DFT results

Compound  Symmetry  Method  Calculated lowest direct band-gap energy E_dir [eV]
In4PbI6  Pbam  HSE03  2.040
SnSi13  R3  r²SCAN  1.629